formula	space group	method	remark	result
Ca5ZnO6	C2/m	r2SCAN+rVV10	-	electron self-trapping energy 0.56 eV; depth of the self-trapped electron's level 2.12 eV
minium (red lead)	-	r2SCAN	no self-trapped carrier was found	electron self-trapping energy 0.00 eV; self-trapping energy of an electron on a metal or metalloid 0.00 eV